With DFT-r2SCAN, we obtain for LaRhNH in Pmmm an average volume per atom of 14 Å3/atom.
Calculations on trigonal AgSbTeO6 in No. 149 with DFT-r2SCAN yield an average volume per atom of 14 Å3/atom.